DFT results

According to r²SCAN on HSE06 geometries, Sc on Hf's site next to Si on Hf's site in monoclinic HfO2 (space group P21/c) (charge 0, spin 1/2, about C1 symmetry, nucleus: Sc with 6 O at 2.05 to 2.27 Å, part of the defect, 3.04 Å from the atom with the most spin) (remark: transition-metal guests' couplings missed their lab check; a lower, rearranged state exists) has an isotropic ⁴⁵Sc hyperfine coupling a of 0.42 MHz and an axial ⁴⁵Sc hyperfine coupling b (A∥ = a + 2b) of 0.86 MHz.
At the HSE06 hybrid DFT level, the $\mathrm{Sc_{Hf}}$-$\mathrm{Ta_{Hf}}$ associate in HfZrO$_4$ (space group Pc, #7) (polar orthorhombic phase, Hf and Zr in alternate (001) planes, charge -1, spin 1/2, about C1 symmetry, nucleus: Sc with 7 O at 2.07 to 2.39 Å, part of the defect, 3.52 Å from the atom with the most spin) (remark: transition-metal guests' couplings missed their lab check) shows an isotropic ⁴⁵Sc hyperfine coupling a of -0.62 MHz and an axial ⁴⁵Sc hyperfine coupling b (A∥ = a + 2b) of 0.33 MHz.
At the HSE06 hybrid DFT level, the $\mathrm{Ca_{Al}}$-$\mathrm{Sc_{Al}}$ associate in w-AlN (charge 0, spin 1/2, about C1 symmetry, nucleus: Sc with 5 N at 2.01 to 2.88 Å, part of the defect, 4.0 Å from the atom with the most spin) (remark: transition-metal guests' couplings missed their lab check) shows an isotropic ⁴⁵Sc hyperfine coupling a of -0.58 MHz and an axial ⁴⁵Sc hyperfine coupling b (A∥ = a + 2b) of 0.28 MHz.
At the r²SCAN on HSE06 geometries level, the $\mathrm{Sc_{La}}$ defect in A-La$_2$O$_3$ (charge -1, spin 1/2, about Cs symmetry, nucleus: Sc with 4 O at 2.00 to 2.02 Å, part of the defect, 3.52 Å from the atom with the most spin) (remark: transition-metal guests' couplings missed their lab check; the cell is far too small for this state) shows an isotropic ⁴⁵Sc hyperfine coupling a of 10.8 MHz and an axial ⁴⁵Sc hyperfine coupling b (A∥ = a + 2b) of -0.60 MHz.
At the HSE06 hybrid DFT level, the $\mathrm{Sc_{Mg}}$-$\mathrm{H_{i}}$ associate in B1 MgO (charge +1, spin 1/2, about C3v symmetry, nucleus: Sc with 1 H at 1.93 Å and 6 O at 2.11 to 2.13 Å, part of the defect, 1.93 Å from the atom with the most spin) (remark: transition-metal guests' couplings missed their lab check; this charge is never the stable one) shows an isotropic ⁴⁵Sc hyperfine coupling a of -11.1 MHz and an axial ⁴⁵Sc hyperfine coupling b (A∥ = a + 2b) of 7.63 MHz.